Calculated properties

According to r2SCAN meta-GGA, a (101) slab of yttrium tungsten carbide YWC2 [Pnma] has a specific surface energy of 1.9 J/m².

According to r2SCAN+rVV10, the (411) surface of HfPt8 [I4/mmm] has a specific surface energy of 2.4 J/m².

According to r2SCAN meta-GGA, a SrLaEuNbO6(112) slab [P-1] (remark: perhaps lowered by a distortion) has a specific surface energy of 0.8 J/m².

At the r2SCAN meta-GGA level, the (112) surface of FeIn3 [P42/mnm] shows a specific surface energy of 0.8 J/m².

According to r2SCAN meta-GGA, a (11-1) slab of titanium tantalum nitride Ti3TaN [Pm] has a specific surface energy of 2.2 J/m².

According to r2SCAN+D4, a (021) slab of scandium selenide ScSe5 [Cmcm] has a specific surface energy of 0.3 J/m².

At the r2SCAN meta-GGA level, a (010) slab of cesium lithium chromium oxide CsLiCrO4 [P2_1/c] (without spin polarization) shows a specific surface energy of 0.3 J/m².

At the r2SCAN meta-GGA level, a (021) slab of hafnium zirconium oxide Hf3ZrO [Cm] shows a specific surface energy of 2.0 J/m².

According to r2SCAN meta-GGA, a CsCl-type ScMg(100) slab has a specific surface energy of 1.1 J/m².

At the r2SCAN meta-GGA level, a (111) slab of VW2Mo2 intermetallic [C2/m] shows a specific surface energy of 3.2 J/m².

According to r2SCAN meta-GGA, the (102) surface of BaRhSn [Pnma] has a specific surface energy of 0.6 J/m².

According to r2SCAN+rVV10, a Bi6TeO12(14-50) slab [R-3] has a specific surface energy of 0.5 J/m².